[PBEsol] volume diffusion of zinc in rhodium (remark: the same calculation in r2SCAN missed its lab check): migration barrier of the pair of substitutional Zn and a vacancy on Rh sites = 1.82 eV